DFT results

Formula, Space group, Method, Remark, Result, experimental value
IrLaMgO6, P312, r2SCAN meta-GGA, "metallic, and in good metals electrons carry most of the heat", B/G 2.86; longitudinal elastic wave velocity (vl) 5.38 km/s; vt 2.62 km/s; mean acoustic wave velocity 2.95 km/s; T_Debye 370 K; minimum lattice thermal conductivity 1.0 W m-1 K-1, -
ordered TaW0.2Mo0.8, P4/mmm, r2SCAN meta-GGA, -, density of states at the Fermi level with spin-orbit coupling 0.65 per eV per atom, -
FeIrPt2, Cmmm, r2SCAN meta-GGA, -, reflectivity (450 nm) 66 %; reflectivity (550 nm) 67 %; reflectivity (633 nm) 68 %; reflectivity (650 nm) 68 %, -
Ni4RhAl5, P4/mmm, r2SCAN meta-GGA, -, Vzz at the Rh nucleus 4.13 ×10²¹ V/m²; η of the EFG at Rh 0.00, -
Rb2BaSnO4, I-4, r2SCAN meta-GGA, -, Vzz at the O nucleus 8.42 ×10²¹ V/m²; η of the EFG at O 0.42; magnitude of the O quadrupole coupling constant 5.21 MHz; highest nuclear quadrupole resonance frequency of oxygen 1.51 MHz, -
platinum triiodide (PtI3), C2/c, r2SCAN+rVV10, -, energy above hull (E_hull) 0.0 meV atom⁻¹; crystal binding energy relative to isolated atoms 2.80 eV per atom; crystallographic density Dx 7.21 g/cm^3; spin-orbit-corrected formation energy per atom -0.156 eV per atom, density 7.414 g/cm³; PtI3 (phase not stated): formation enthalpy -36.4 kJ/mol (298 K)
AgCo4La8, C2/m, r2SCAN meta-GGA, -, ΔEf 0.0 eV per atom, -
Mg2Al2Te2S3, P-3m1, r2SCAN+rVV10, -, effective mass of electrons in the (001) plane 0.29 mₑ; electron effective mass along the c axis 1.2 mₑ, -
CaGaLaRh, Amm2, r2SCAN meta-GGA, -, magnitude of the La quadrupole coupling constant 39.4 MHz; highest nuclear quadrupole resonance frequency of lanthanum 8.43 MHz; Vzz at the Rh nucleus -11.6 ×10²¹ V/m²; η of the EFG at Rh 0.47; Vzz at the Ga nucleus 4.21 ×10²¹ V/m²; η of the EFG at Ga 0.68, -
1T-MnSe2, P-3m1, r2SCAN+rVV10, -, Vzz at the Mn nucleus 0.35 ×10²¹ V/m²; η of the EFG at Mn 0.00; magnitude of the Mn quadrupole coupling constant 2.76 MHz; highest nuclear quadrupole resonance frequency of manganese 0.827 MHz; Vzz at the Se nucleus 1.24 ×10²¹ V/m²; η of the EFG at Se 0.00, -
MgRhZr, Pnma, r2SCAN meta-GGA, -, volume-normalized absorption cross section of a small nanosphere in water (400–700 nm) 15 μm²/μm³; volume-normalized absorption cross section of a small nanosphere in water (700–1350 nm) 5.2 μm²/μm³, -
dhcp gadolinium, P6_3/mmc, r2SCAN meta-GGA, -, largest sphere-integrated spin magnetic moment 7.70 μ_B; mean spin splitting ⟨ΔEs⟩ of the filled bands (topmost 1 eV) 0.031 eV; mean spin-splitting energy over the first 1 eV of the unoccupied bands 0.031 eV; maximum spin polarisation of the current 0.0 %; energy of the most stable non-altermagnetic spin configuration with respect to the most stable altermagnetic one 9.2 meV per magnetic atom, "Gd (phase not stated): ordered moment 7 μB (for Gd, 4.2 K, neutron diffraction)"
LaPO4, P21/c, r2SCAN meta-GGA, -, B/G 2.17; longitudinal elastic wave velocity (vl) 6.10 km/s; vt 3.26 km/s; mean acoustic wave velocity 3.64 km/s; T_Debye 463 K; minimum lattice thermal conductivity 1.3 W m-1 K-1, -
Al3NbZr4, C2/m, r2SCAN meta-GGA, -, ΔEf -0.4 eV per atom, -
Bi2O9W2, Pbcn, r2SCAN meta-GGA, -, Vzz at the Bi nucleus -41.1 ×10²¹ V/m²; η of the EFG at Bi 0.45; magnitude of the Bi quadrupole coupling constant 420 MHz; highest nuclear quadrupole resonance frequency of bismuth 68.8 MHz; Vzz at the W nucleus -27.7 ×10²¹ V/m²; η of the EFG at W 0.50, -
ErMo(CN)8·4H2O, P4/nmm, r2SCAN+rVV10, 4f levels left out, energy above hull (E_hull) 380 meV atom⁻¹; crystallographic density Dx 2.18 g/cm^3; net magnetic moment excluding 4f moments 0.00 μB per formula unit, -
AgCa2Cu3Ga4, P-4m2, r2SCAN meta-GGA, -, volume-normalized absorption cross section of a small nanosphere in water (400–700 nm) 30 μm²/μm³; volume-normalized absorption cross section of a small nanosphere in water (700–1350 nm) 3.5 μm²/μm³, -
Lu5Ge3C, P63/mcm, r2SCAN meta-GGA, -, ΔEf -0.8 eV per atom, -
AuBa2Pd2, C2/m, r2SCAN meta-GGA, -, ρλ along the worst axis 78.6 ×10⁻¹⁶ Ω m², -
CuCo(PO4)2, P21/m, r2SCAN+U, -, single-crystal elastic constant C46 12.7 GPa, -
Cu2O9Sr3Ta, P-3m1, r2SCAN meta-GGA, -, average Bader volume per Sr atom 15.4 Å3; average Bader volume per Cu atom 7.1 Å3; average Bader volume per Ta atom 8.7 Å3; average Bader volume per O atom 12.0 Å3, -
C16H17BrO4, P2_1, r2SCAN+rVV10, -, splitting of the top two valence bands 0.00 eV, -
HfMgSe3, Cmc2_1, r2SCAN+rVV10, -, minimum Hf–Se interatomic distance 2.48 Å; minimum Mg–Se interatomic distance 2.59 Å, -
KNaS2Zn, C2/c, r2SCAN+rVV10, -, average Bader volume per K atom 23.1 Å3; average Bader volume per Na atom 9.4 Å3; average Bader volume per Zn atom 14.1 Å3; average Bader volume per S atom 36.8 Å3, -